r²SCAN on HSE06 geometries run on sinoite (Si2N2O), substitutional C on the N site paired with substitutional C on the N site, charge -1, spin 1/2, about C1 symmetry, nucleus: Si with 1 O at 1.64 Å, 2 N at 1.74 to 1.75 Å and 1 C at 1.76 Å, 4.47 Å from the atom with the most spin (remark: the isotropic part lacks core polarization) finished: ²⁹Si isotropic hyperfine coupling constant = -18.0 MHz, axial spin-dipolar term b of the ²⁹Si A-tensor (A∥ = a_iso + 2b) = -3.07 MHz
DD-PBE0 on HSE06 geometries run on hafnon (HfSiO4), substitutional Cu on the Hf site, charge -2, spin 1/2, about C2v symmetry, nucleus: Si with 4 O at 1.61 to 1.64 Å, 3.58 Å from the atom with the most spin, mean of 2 alike (remark: the isotropic part lacks core polarization) finished: ²⁹Si isotropic hyperfine coupling constant = -6.24 MHz, axial spin-dipolar term b of the ²⁹Si A-tensor (A∥ = a_iso + 2b) = -0.92 MHz
DD-PBE0 on HSE06 geometries run on 4H-SiC (P63mc), C on Si's site next to O on C's site, 4H polytype, charge +1, spin 1/2, on the hexagonal site of C and the quasi-cubic site of Si, about Cs symmetry, nucleus: Si with 4 C at 1.87 to 1.91 Å, 2.67 Å from the atom with the most spin, mean of 2 alike (remark: the isotropic part lacks core polarization) finished: ²⁹Si isotropic hyperfine coupling constant = -70.2 MHz, axial spin-dipolar term b of the ²⁹Si A-tensor (A∥ = a_iso + 2b) = -4.35 MHz
r²SCAN on HSE06 geometries run on β-Si3N4, substitutional Re on the Si site, charge +1, spin 1, about Cs symmetry, nucleus: Si with 4 N at 1.71 to 1.76 Å, 2.93 Å from the atom with the most spin (remark: the isotropic part lacks core polarization) finished: ²⁹Si isotropic hyperfine coupling constant = -22.7 MHz, axial spin-dipolar term b of the ²⁹Si A-tensor (A∥ = a_iso + 2b) = -1.37 MHz
DFT-HSE06 run on Si, substitutional S atom paired with a substitutional Zn atom, charge +1, spin 1/2, about Cs symmetry, nucleus: Si with 4 Si at 2.35 to 2.37 Å, 2.36 Å from the atom with the most spin, mean of 2 alike (remark: probably depends on the cell's size; the isotropic part lacks core polarization) finished: ²⁹Si isotropic hyperfine coupling constant = -6.68 MHz, axial spin-dipolar term b of the ²⁹Si A-tensor (A∥ = a_iso + 2b) = -5.48 MHz
PBEsol on HSE06 geometries run on bixbyite In2O3 (Ia-3), substitutional Mg on the In site paired with substitutional Si on the In site, charge +1, spin 1/2, on the In site with 6 O at a mean 2.18 Å and the In site with 6 O at a mean 2.19 Å, about C1 symmetry, nucleus: Si with 4 O at 1.66 to 1.70 Å, part of the defect, 2.81 Å from the atom with the most spin (remark: a lower, rearranged state exists; the isotropic part lacks core polarization) finished: ²⁹Si isotropic hyperfine coupling constant = 5.20 MHz, axial spin-dipolar term b of the ²⁹Si A-tensor (A∥ = a_iso + 2b) = -0.47 MHz
DD-PBE0 on HSE06 geometries run on alpha-quartz SiO2 (P3_221), substitutional Cd on the Si site, charge +2, spin 2, about C2 symmetry, nucleus: Si with 4 O at 1.60 to 1.63 Å, 3.59 Å from the atom with the most spin, mean of 2 alike (remark: a lower, rearranged state exists; the ground state is unsure; the isotropic part lacks core polarization) finished: ²⁹Si isotropic hyperfine coupling constant = 0.57 MHz, axial spin-dipolar term b of the ²⁹Si A-tensor (A∥ = a_iso + 2b) = -0.12 MHz